Compound, Symmetry, System, Method, Remark, Surface energy [J/m²]
MgCd3Te4, Amm2, (010) surface, r2SCAN meta-GGA, -, 0.4
D022 TiAl3, I4/mmm, (101) surface, r2SCAN meta-GGA, -, 1.9
orthorhombic Al4Ag4Sc3, #71, (114) face, r2SCAN meta-GGA, -, 1.2
rhombohedral Cr3Mg2LuS8, #166, (01-15) face, r2SCAN meta-GGA, may be polar, 0.9
orthorhombic PdNi2Sc6, #71, "(111) face, without spin polarization", r2SCAN meta-GGA, -, 1.4
LaTh2Si6, I41/amd, (118) surface, r2SCAN meta-GGA, -, 0.9
monoclinic Ti5O2, #15, (100) face, r2SCAN meta-GGA, -, 2.1
B19 CdMg, -, (001) face, r2SCAN meta-GGA, -, 0.6
rhombohedral Ti3ON, #161, (10-14) face, r2SCAN meta-GGA, -, 2.2
MnCr2O4, Fd-3m, (100) surface, r2SCAN+U, -, 1.5
orthorhombic Cu15YGd4Ba10O35, #47, (010) face, r2SCAN meta-GGA, -, 0.8
cubic Ga4Cr, #229, "(411) face, without spin polarization", r2SCAN meta-GGA, -, 1.7
P4O7Se, P-1, (110) surface, r2SCAN+rVV10, -, 0.2
monoclinic Fe2Ho3Ge4, #12, (100) face, r2SCAN meta-GGA, -, 1.3
RbAg3Te2, C2/m, (110) surface, r2SCAN meta-GGA, -, 0.3
trigonal Sr2H3I, #164, (10-12) face, r2SCAN meta-GGA, -, 0.4
orthorhombic SnTi2CaO6, #26, (011) face, r2SCAN meta-GGA, -, 0.8
cubic Ru4Cu3O12, #204, (321) face, r2SCAN meta-GGA, -, 1.5
orthorhombic CuPm, #63, (010) face, r2SCAN meta-GGA, -, 0.9
tetragonal InAuI4, #82, (213) face, r2SCAN+rVV10, -, 0.2
monoclinic MoZrO5, #15, (110) face, r2SCAN meta-GGA, -, 0.5
tetragonal Fe4CaB4, #86, (120) face, r2SCAN meta-GGA, -, 2.1
Mg3MnS4, P-43m, (221) surface, r2SCAN meta-GGA, may be polar, 0.9
Ba3AlO5, I4/mcm, (100) surface, r2SCAN meta-GGA, -, 0.7